DFT results

| Crystal | Space group | Case | Method | Remark | Wind effective valence times resistivity, K, with the current parallel to the atomic jump (negative sign for a wind force along the electron flow) [μΩ cm] |
|---|---|---|---|---|---|
| rhodium metal (Rh) | #225 | hop of a single Si impurity into an adjacent Rh vacancy, jump vector (0, 0.5, 0.5) in fractional coordinates, jump length 2.69 Å | LAK + a wind-force scattering model | the same calculation in r2SCAN missed its lab check; its sign is often wrong in transition metals | 64 |